Formula & Symmetry & Functional & Result \\
\hline
FeNi$_{5}$Al$_{2}$ & Pbam, #55 & r2SCAN meta-GGA & saturation magnetization 0.53 T; P(E$_{F}$) -56 % \\
CoCrV4O12 & P1 & r2SCAN+U & saturation magnetization 0.049 T \\